Computed values

RPA@r²SCAN gives TiMoC2 in R3m a formation energy per atom of -0.6 eV atom⁻¹.